First-principles data

crystal & symmetry & case & theory & remark & result \\
\hline
ordered Sr$_{0.5}$Ca$_{0.5}$O & R-3m, #166 & -4.5% biaxial strain in the (11-20) plane, other dimensions held & PET-OMat-S (machine-learned potential) & - & elastic strain energy 51.01 meV/atom; mean in-plane stress σ$_∥$ (positive = tensile) -12.62 GPa \\
Ga$_4$PtRu$_2$ & I4/mmm, #139 & - & PET-OMat-S (machine-learned potential) & - & ΔH$_f$ -0.3 eV atom⁻¹ \\
magnesium metastannate & P2$_1$/m, #11 & +1.5% biaxial strain in the (001) plane & HSE06+D3(BJ) & - & computed E$_g$^dir 3.514 eV; elastic strain energy 2.727 meV/atom; mean in-plane stress σ$_∥$ (positive = tensile) 2.162 GPa \\
Ga5NAs4 & I-4 & - & HSE & - & density 5.508 g/cm3; mean NN distance 2.215 Å; unit-cell parameter a 8.570 Å; unit-cell parameter c 5.438 Å; avg. NN distance at the N site (4 neighbors) 2.002 Å \\
AlO$_3$Sr & Pm-3m, #221 & +4.5% shear strain between [110] and [001] & CHGNet 0.3.0 (machine-learned potential) & - & frequency of the lowest Γ-point optical mode (negative values denote imaginary frequencies) 155.5 1/cm \\
Co$_2$Ni$_3$Ru$_3$ & Immm, #71 & - & DFT-LDA & - & density of states N(E) averaged over approximately E$_F$ ± 0.4 eV 1.507 states/eV per atom; spin polarization near E$_F$ -5.52 %; highest spin magnetic moment among all atomic sites 1.017 μB \\
ordered Ba$_{0.5}$Ca$_{0.5}$HgAl & P-3m1, #164 & - & SevenNet-l3i5 (machine-learned potential) & without LO-TO splitting & maximum zone-center phonon frequency (no LO-TO splitting) 191 1/cm \\
Be2Nb & P6/mmm & - & GGA-PBEsol & - & density of states N(E) averaged over approximately E$_F$ ± 0.2 eV 0.373 states/eV per atom; mean carrier speed at the Fermi energy 4.869 10⁵ m/s; isotropic shear modulus μ (Hill approximation) 133.0 GPa; Hill Young's modulus E$_H$ 314.4 GPa; C$_{11}$ 314.6 GPa; C$_{12}$ 33.87 GPa \\
Cl$_2$MnO$_2$Sr$_2$ & I4/mmm, #139 & - & r²SCAN & - & ΔH$_f$ -2.6 eV atom⁻¹ \\
CsYTe2 & R3m & - & PET-OMat-S+D3(BJ) (machine-learned potential) & without LO-TO splitting & maximum zone-center phonon frequency (no LO-TO splitting) 179 1/cm \\
As$_4$Ga$_6$PSb & P3m1, #156 & - & r²SCAN & - & frequency of the lowest Γ-point optical mode (negative values denote imaginary frequencies) 36.37 1/cm \\
CoFK$_2$O$_2$ & P-3m1, #164 & - & GGA-PBEsol & - & B$_0$ 102 GPa \\
LaMo$_2$N$_6$Y & Amm2, #38 & -0.75% biaxial strain in the (010) plane & r²SCAN & - & longest Y–X distance (X = first-shell neighbor) 2.494 Å; strain along the (010) plane normal 0.598 % \\
ClH$_2$MgRb & P4/mmm, #123 & - & HSE & - & average volume per atom 19 Å³/atom \\
In$_3$NiPd & P3m1, #156 & - & r²SCAN & - & density of states N(E) averaged over approximately E$_F$ ± 0.2 eV 0.297 states/eV per atom; Drude plasma energy ħω_p averaged over directions 5.399 eV; intraband plasma energy for polarisation parallel to the basal plane 5.797 eV; c-axis Drude plasma frequency 4.500 eV; direction-averaged ρλ 15.07 10⁻¹⁶ Ω m²; ρ$_{0λ}$ within the basal plane 13.35 10⁻¹⁶ Ω m² \\
AlAs$_2$In$_2$Sb & Cm, #8 & - & GGA-PBEsol & without LO-TO splitting & maximum zone-center phonon frequency (no LO-TO splitting) 337 1/cm \\